Calculated properties

* Ga3AsTe2Se (Cm), conduction electrons: HSE06 + SOC Seebeck coefficient at 900 K and a carrier concentration of 1e+18 cm⁻³ -565 μV/K, Seebeck coefficient at 900 K and a carrier concentration of 1e+19 cm⁻³ -371 μV/K, Seebeck coefficient at 900 K and a carrier concentration of 1e+20 cm⁻³ -198 μV/K, Seebeck coefficient at 900 K and a carrier concentration of 1e+21 cm⁻³ -75 μV/K
* delta-molybdenum mononitride (P6_3mc): DFT (r2SCAN) (remark: has imaginary modes) frequency of the most unstable phonon mode -106 1/cm, highest phonon frequency ω_max 646 1/cm